A Zn atom (bonded to 5 O at 1.92 to 2.44 Å) in InGaZnO4 in the amorphous state (pristine structure from quench run 7) was studied in HSE06 on r2SCAN geometries (remark: such values missed their lab check; a learned potential made the glass), where its ⁶⁷Zn quadrupole coupling C_Q (eQV_zz/h) equals -28.7 MHz.